First-principles data

Formula; System; Method; Result
HfSTe; neutral V_Hf center in a sheet, 36-atom cell; PBE; "thickness excluding van der Waals radii 3.405 Å; mean outward displacement of first-shell atoms from the defect site 0.251 Å; maximum displacement of a host atom from its unrelaxed position 0.251 Å"
MoS₂; P_S center in a sheet, 12.5% P; PBEsol; "thickness excluding van der Waals radii 3.131 Å; doped-site bond distance d_avg, averaged over the 3 nearest neighbours 2.412 Å; relative change in area per atom 1.243 %"